Computed values

formula & space group & functional & result \\
\hline
Mo9S2 & I4/mmm & r2SCAN+rVV10 & depth of a free layer's highest filled level below the vacuum's 4.62 eV; step in the vacuum level across a free layer 0.00 eV; calculated excess of a free layer's band gap over the crystal's 0.00 eV; net moment of a free layer 0 μB per nm² \\
CuCaSrO2I2 & P4nc & r2SCAN+U+rVV10 & depth of a free layer's highest filled level below the vacuum's 6.55 eV; step in the vacuum level across a free layer 0.14 eV; calculated excess of a free layer's band gap over the crystal's -0.04 eV; net moment of a free layer 0 μB per nm²; exfoliation energy 10.9 meV/Å² \\